First-principles data

Formula  Symmetry  Case  Method  Result
Ti3ZrHfN5  R3m  -  r2SCAN+SOC  average DOS within approximately ±0.4 eV of the Fermi level 0.378 states/eV per atom
Rh3Mg3Ge  R-3m  neutral missing germanium atom, cell size N_atoms = 28  r2SCAN+D3(BJ)-ATM  average DOS within approximately ±0.4 eV of the Fermi level 0.282 states/eV per atom
Ni2PdGe4  R-3m  neutral missing germanium atom (6-fold site), cell size N_atoms = 28  rev-vdW-DF2  average DOS within approximately ±0.4 eV of the Fermi level 0.382 states/eV per atom
Ni3Ba  P63/mmc  lanthanum atom occupying a barium lattice site, 1-in-8 replacement  r2SCAN meta-GGA  average DOS within approximately ±0.4 eV of the Fermi level 0.969 states/eV per atom
Ga2NiCo2IrMn2  P-4m2  -  MS1  average DOS within approximately ±0.4 eV of the Fermi level 0.439 states/eV per atom; spin polarization near the Fermi level 49.27 %; max. atomic spin moment m_s 3.289 μ_B
Ag7Au  Fm-3m  magnesium atom occupying a silver lattice site (next to 12 Ag), 1-in-28 replacement  mBEEF  average DOS within approximately ±0.4 eV of the Fermi level 0.268 states/eV per atom
Co6Nb5Ti  Immm  -  DFT (PBEsol)  average DOS within approximately ±0.4 eV of the Fermi level 0.942 states/eV per atom
Ga4Au3IrLa2  P-4m2  neutral missing gold atom (5-fold site), cell size N_atoms = 30  DFT (PBEsol)  average DOS within approximately ±0.4 eV of the Fermi level 0.615 states/eV per atom
AlAu2Mn  P63/mmc  -  HSE06 hybrid DFT  average DOS within approximately ±0.4 eV of the Fermi level 0.201 states/eV per atom; spin polarization near the Fermi level 10.67 %; max. atomic spin moment m_s 4.571 μ_B
Mg2RhAl3  R-3m  Co substituting for Rh, 1 in 4  DFT (PBEsol)  average DOS within approximately ±0.4 eV of the Fermi level 0.382 states/eV per atom
V2Ba2O5  P4/mmm  -  DFT (PBEsol)  average DOS within approximately ±0.4 eV of the Fermi level 0.510 states/eV per atom
TaTi4N4  I4/m  -  r2SCAN meta-GGA  average DOS within approximately ±0.4 eV of the Fermi level 0.398 states/eV per atom
Cr23C6  Fm-3m  Cd substituting for Cr (4-fold site), 1 in 23  HSE06 hybrid DFT  average DOS within approximately ±0.4 eV of the Fermi level 0.564 states/eV per atom
MoTi2C2Si  P63mc  aluminum atom occupying a titanium lattice site (3-fold site), 1-in-16 replacement  DFT (PBEsol)  average DOS within approximately ±0.4 eV of the Fermi level 0.351 states/eV per atom
MnScAsO  P4/nmm  -  r2SCAN meta-GGA  average DOS within approximately ±0.4 eV of the Fermi level 0.471 states/eV per atom; spin polarization near the Fermi level 18.11 %; max. atomic spin moment m_s 3.526 μ_B
Zr2ScMg3  C2/m  -  HSE06 hybrid DFT  average DOS within approximately ±0.4 eV of the Fermi level 0.722 states/eV per atom
Hf2GeAs3  P-4m2  -  HSE06 hybrid DFT  average DOS within approximately ±0.4 eV of the Fermi level 0.246 states/eV per atom
CuGe2As3  Cm  selenium atom occupying an arsenic lattice site (next to 2 Cu and 2 Ge), 1-in-15 replacement  vdW-DF3-opt1  average DOS within approximately ±0.4 eV of the Fermi level 0.196 states/eV per atom
In2Au5Co  Pm  -  r2SCAN meta-GGA  average DOS within approximately ±0.4 eV of the Fermi level 0.338 states/eV per atom; spin polarization near the Fermi level -14.51 %; max. atomic spin moment m_s 1.948 μ_B
Rh2Sc3Mg3  P-62m  neutral missing magnesium atom, cell size N_atoms = 24  r2SCAN+SOC  average DOS within approximately ±0.4 eV of the Fermi level 0.666 states/eV per atom
Al5CoHf  P4/mmm  neutral cobalt-on-aluminum antisite (12-fold site), cell size N_atoms = 28  r2SCAN meta-GGA  average DOS within approximately ±0.4 eV of the Fermi level 0.321 states/eV per atom
Pt4HfSe9Te  P3m1  neutral missing platinum atom (site 2 of 4), cell size N_atoms = 45  r2SCAN+D3(BJ)-ATM  average DOS within approximately ±0.4 eV of the Fermi level 0.276 states/eV per atom
Zn3MgCa2  R-3m  -  HSE06 hybrid DFT  average DOS within approximately ±0.4 eV of the Fermi level 0.480 states/eV per atom
HfTiN2  P63/mmc  -  HSE06 hybrid DFT  average DOS within approximately ±0.4 eV of the Fermi level 0.059 states/eV per atom